Computed values

## Rb5SrK2Zn4Ge4 (P1), close pair
PBEsol results
remark: doubtful
net spin magnetic moment per cell: 0.135 μ_B
maximum local spin moment: 0.004 μ_B

## Ca₂GeO₄ (calcium orthogermanate) (No. 70), aluminum replacing germanium, substituted fraction x = 1/6
AM05 results
net spin magnetic moment per cell: 1 μ_B
maximum local spin moment: 0.189 μ_B

## LaYO₃ (lanthanum yttrium oxide) (No. 187), neutral yttrium-site vacancy, 30 atoms per supercell
r²SCAN results
net spin magnetic moment per cell: 3 μ_B
maximum local spin moment: 0.251 μ_B

## CdCsN₃O₆ (No. 146), sulfur replacing nitrogen, dopant: S, 16.7%
HLE16 results
net spin magnetic moment per cell: 0.998 μ_B
maximum local spin moment: 0.316 μ_B

## kesterite Cu2ZnSnSe4 (I-4), As substituting for Sn, 1 in 5
r²SCAN results
remark: doubtful: the moment doesn't fit the electron count, so bands are partly filled on this k-mesh
net spin magnetic moment per cell: 0.853 μ_B
maximum local spin moment: 0.086 μ_B

## IrNiKCl₆ (No. 149), neutral copper interstitial defect, 27 atoms per supercell
LDA results
net spin magnetic moment per cell: 5 μ_B
maximum local spin moment: 1.245 μ_B

## CaTi2O4-type magnesium aluminate, tellurium replacing aluminum, substituted fraction x = 1/12
AM05 results
net spin magnetic moment per cell: 0.999 μ_B
maximum local spin moment: 0.336 μ_B

## K₄H₃F (No. 221), sulfur replacing fluorine, substituted fraction x = 1/4
WC results
net spin magnetic moment per cell: 1 μ_B
maximum local spin moment: 0.519 μ_B